Ge2CSe6 (C222) (at 3 GPa) was studied in r2SCAN+D3(BJ)-ATM, where its atomic volume equals 27.5 Å³/atom.